Simulation summary

With DFT (PBEsol), we obtain for ordered Sc0.4In0.6N [R3m, no. 160] an incompressibility of 141 GPa.